Simulation summary

Formula & Case & Method & d$_{NN}$(Ag–As) at q = +1 [Å] \\
\hline
monoclinic As$_{2}$Te$_{3}$ & Ag$_\text{i}$ defect & HSE06 & 2.68 \\